Calculated properties

[r²SCAN] MoAs (P-6m2): ρ_0λ within the basal plane = 14.31 10⁻¹⁶ Ω m², product of resistivity and electron mean free path along the c direction = 10.63 10⁻¹⁶ Ω m²